Compound, Space group, System, Theory, Remark, Hole mass (harmonic mean over directions) [m_e]
Cu2InAlO4, C2/m, (010) in-plane biaxial strain of -1%, PBE+U+D3, doubtful, 2.432
MgZnO2, R3m, (0001) in-plane biaxial strain of +1.2%, DFT-LDA, doubtful, 0.722
InAl3N4, P-6m2, -, r²SCAN, -, 0.578
LaHf2TaO8, I-4, -, GGA-PBEsol, -, 2.192